Calculated properties

## YF(H$_{2}$O)$_{7}$²⁺ (aq), eight-coordinate dodecahedral, singlet spin state
ωB97M-V/SMD//B3LYP-D4 with no outer waters results
intrinsic atomic orbital (IAO) charge of the Y atom: 1.47 e
intrinsic atomic orbital (IAO) partial charge of the F ligand: -0.64 e
mean IAO partial charge on the H₂O ligands: 0.17 e
highest IAO charge on any H atom: 0.434 e